Simulation summary

Formula	Space group	Functional	Remark	Result
Bi1 O4 Ta1	C2/c	r²SCAN	without LO-TO splitting	highest zone-center phonon frequency 902 cm-1
Li3MnCuAs2	Pnma	r²SCAN	-	hole mass in the heaviest direction 18.43 mₑ; holes' distance to the next band at their edge 0.03 eV; electrons' least distance to the next band, among the states near their edge 0.00 eV; holes' least distance to the next band, among the states near their edge 0.00 eV; distance from the electrons' edge to the other spin's 0.00 eV; distance from the holes' edge to the other spin's 0.00 eV
Au1 Li1 S2	P4$_2$/mmc	r²SCAN	-	electronic permittivity 7.72
Ir1 P1 Y1	P$\bar{6}$m2	r²SCAN	-	formation energy -1.29 eV/atom